First-principles data

Calculations on Na3MoO4 (Pmn21) with r2SCAN+U (remark: without scattering by spins) yield a κ_L along a at 300 K (BTE, r2SCAN+U) of 3.67 W/m-K, a lattice contribution to the thermal conductivity along b at 300 K (Peierls–Boltzmann equation, r2SCAN with a Hubbard U correction) of 2.64 W/m-K, a κ_ph ∥ c (300 K, BTE, r2SCAN with Hubbard U) of 3.82 W/m-K, a largest principal value of the r2SCAN+U BTE lattice thermal conductivity tensor at 300 K of 3.82 W/m-K and a r2SCAN+U BTE mean phonon thermal conductivity at 300 K neglecting phonon-isotope scattering of 3.40 W/m-K.
With r2SCAN+U, we obtain for orthorhombic MgV2O5 (Cmcm, #63) (remark: without scattering by spins) a κ_L along a at 300 K (BTE, r2SCAN+U) of 6.92 W/m-K, a lattice contribution to the thermal conductivity along b at 300 K (Peierls–Boltzmann equation, r2SCAN with a Hubbard U correction) of 4.82 W/m-K, a κ_ph ∥ c (300 K, BTE, r2SCAN with Hubbard U) of 7.23 W/m-K, a largest principal value of the r2SCAN+U BTE lattice thermal conductivity tensor at 300 K of 7.23 W/m-K and a r2SCAN+U BTE mean phonon thermal conductivity at 300 K neglecting phonon-isotope scattering of 6.34 W/m-K.
With r2SCAN+U, we obtain for Ni2SiO4 (Fd-3m) (remark: without scattering by spins) a κ_L along a at 300 K (BTE, r2SCAN+U) of 28.49 W/m-K, a lattice contribution to the thermal conductivity along b at 300 K (Peierls–Boltzmann equation, r2SCAN with a Hubbard U correction) of 28.49 W/m-K, a κ_ph ∥ c (300 K, BTE, r2SCAN with Hubbard U) of 28.49 W/m-K, a largest principal value of the r2SCAN+U BTE lattice thermal conductivity tensor at 300 K of 28.49 W/m-K and a r2SCAN+U BTE mean phonon thermal conductivity at 300 K neglecting phonon-isotope scattering of 29.25 W/m-K.
With r2SCAN+U, we obtain for Cu2Zn3Sb4O16 (P1) a κ_L along a at 300 K (BTE, r2SCAN+U) of 1.19 W/m-K, a lattice contribution to the thermal conductivity along b at 300 K (Peierls–Boltzmann equation, r2SCAN with a Hubbard U correction) of 1.06 W/m-K, a κ_ph ∥ c (300 K, BTE, r2SCAN with Hubbard U) of 1.49 W/m-K, a largest principal value of the r2SCAN+U BTE lattice thermal conductivity tensor at 300 K of 1.76 W/m-K, a phonon mean free path at 50% cumulative lattice thermal conductivity at 300 K (BTE, r2SCAN+U) of 16.5 nm and a r2SCAN+U BTE mean phonon thermal conductivity at 300 K neglecting phonon-isotope scattering of 1.36 W/m-K.